Computed values

Crystal & Space group & Functional & Result \\
\hline
B-type Gd2O3 & - & r2SCAN meta-GGA & electron effective mass for density of states calculations 1.4 m_e; electron effective density of states (Nc) at 300 K 4.3e+19 cm⁻³; energy separation to the next conduction band of the same spin 0.28 eV; effective mass of a hole (m*h) 3.0 m_e; effective hole mass for density of states calculations 5.0 m_e; VB effective density of states at 300 K 2.8e+20 cm⁻³ \\
LaBi2O4F & P4/mmm & r2SCAN meta-GGA & electron effective mass for density of states calculations 0.32 m_e; electron effective density of states (Nc) at 300 K 4.5e+18 cm⁻³; CB1–CB2 separation 2.95 eV; effective mass of a hole (m*h) 1.5 m_e; effective hole mass for density of states calculations 4.1 m_e; VB effective density of states at 300 K 2.1e+20 cm⁻³ \\
PdSe6Cl2 & P2_1/c & r2SCAN+rVV10 & electron effective mass for density of states calculations 4.6 m_e; electron effective density of states (Nc) at 300 K 2.5e+20 cm⁻³; CB1–CB2 separation 0.00 eV; effective mass of a hole (m*h) 2.6 m_e; effective hole mass for density of states calculations 2.5 m_e; VB effective density of states at 300 K 1e+20 cm⁻³ \\
α-PtI4 & - & r2SCAN+rVV10 & electron effective mass for density of states calculations 8.1 m_e; electron effective density of states (Nc) at 300 K 5.8e+20 cm⁻³; CB1–CB2 separation 0.00 eV; effective mass of a hole (m*h) 2.3 m_e; effective hole mass for density of states calculations 2.2 m_e; VB effective density of states at 300 K 8.3e+19 cm⁻³ \\
C11H15BO3 & P-1 & r2SCAN+rVV10 & electron effective mass for density of states calculations 4.2 m_e; electron effective density of states (Nc) at 300 K 2.2e+20 cm⁻³; CB1–CB2 separation 0.54 eV; effective mass of a hole (m*h) 3.8 m_e; effective hole mass for density of states calculations 3.7 m_e; VB effective density of states at 300 K 1.8e+20 cm⁻³ \\
Bi2PdZrO6 & C2 & r2SCAN meta-GGA & electron effective mass for density of states calculations 2.5 m_e; electron effective density of states (Nc) at 300 K 1e+20 cm⁻³; CB1–CB2 separation 1.44 eV; effective mass of a hole (m*h) 1.6 m_e; effective hole mass for density of states calculations 2.6 m_e; VB effective density of states at 300 K 1.1e+20 cm⁻³ \\
LiCuSn2Cl6 & R3 & r2SCAN+rVV10 & electron effective mass for density of states calculations 0.77 m_e; electron effective density of states (Nc) at 300 K 1.7e+19 cm⁻³; CB1–CB2 separation 0.81 eV; effective mass of a hole (m*h) 11 m_e; effective hole mass for density of states calculations 22 m_e; VB effective density of states at 300 K 2.5e+21 cm⁻³ \\
Cs2SiOSe2 & C2/m & r2SCAN+rVV10 & electron effective mass for density of states calculations 0.37 m_e; electron effective density of states (Nc) at 300 K 5.8e+18 cm⁻³; CB1–CB2 separation 0.85 eV; effective mass of a hole (m*h) 3.2 m_e; effective hole mass for density of states calculations 6.0 m_e; VB effective density of states at 300 K 3.7e+20 cm⁻³ \\
CsCdInBr6 & P312 & r2SCAN+rVV10 & electron effective mass for density of states calculations 0.67 m_e; electron effective density of states (Nc) at 300 K 1.4e+19 cm⁻³; CB1–CB2 separation 1.11 eV; effective mass of a hole (m*h) 4.4 m_e; effective hole mass for density of states calculations 15 m_e; VB effective density of states at 300 K 1.4e+21 cm⁻³ \\
ordered Ba0.5Ca0.5Te2 & P4/nbm & r2SCAN+rVV10 & electron effective mass for density of states calculations 2.2 m_e; electron effective density of states (Nc) at 300 K 8.4e+19 cm⁻³; CB1–CB2 separation 0.11 eV; effective mass of a hole (m*h) 0.38 m_e; effective hole mass for density of states calculations 0.49 m_e; VB effective density of states at 300 K 8.5e+18 cm⁻³ \\
Ti3NbO8 & Cmc21 & r2SCAN+U & electron effective mass for density of states calculations 7.8 m_e; electron effective density of states (Nc) at 300 K 5.5e+20 cm⁻³; energy separation to the next conduction band of the same spin 0.05 eV; effective mass of a hole (m*h) 2.6 m_e; effective hole mass for density of states calculations 4.5 m_e; VB effective density of states at 300 K 2.4e+20 cm⁻³ \\
SrCeScO4 & Cmc2_1 & r2SCAN+U & electron effective mass for density of states calculations 14 m_e; electron effective density of states (Nc) at 300 K 1.3e+21 cm⁻³; energy separation to the next conduction band of the same spin 0.02 eV; spin splitting between the conduction band edges 0.46 eV; effective hole mass for density of states calculations 18 m_e; VB effective density of states at 300 K 1.9e+21 cm⁻³ \\
Sr2YBiO6 & P21/c & r2SCAN meta-GGA & electron effective mass for density of states calculations 0.68 m_e; electron effective density of states (Nc) at 300 K 1.4e+19 cm⁻³; CB1–CB2 separation 0.00 eV; effective mass of a hole (m*h) 5.9 m_e; effective hole mass for density of states calculations 12 m_e; VB effective density of states at 300 K 1e+21 cm⁻³ \\
Tl2PaI2Cl4 & C2/m & r2SCAN+rVV10 & electron effective mass for density of states calculations 9.3 m_e; electron effective density of states (Nc) at 300 K 7.1e+20 cm⁻³; energy separation to the next conduction band of the same spin 0.04 eV; spin splitting between the conduction band edges 0.43 eV; effective hole mass for density of states calculations 16 m_e; VB effective density of states at 300 K 1.6e+21 cm⁻³ \\
NaCaUBr6 & P-31c & r2SCAN+U & electron effective mass for density of states calculations 3.3 m_e; electron effective density of states (Nc) at 300 K 1.5e+20 cm⁻³; energy separation to the next conduction band of the same spin 0.00 eV; spin splitting between the conduction band edges 0.43 eV; effective hole mass for density of states calculations 34 m_e; VB effective density of states at 300 K 5.1e+21 cm⁻³ \\
CsVOF3 & Pbam & r2SCAN+U & electron effective mass for density of states calculations 21 m_e; electron effective density of states (Nc) at 300 K 2.4e+21 cm⁻³; energy separation to the next conduction band of the same spin 0.00 eV; effective hole mass for density of states calculations 40 m_e; VB effective density of states at 300 K 6.4e+21 cm⁻³; ΔE to next VB (same spin) 0.00 eV \\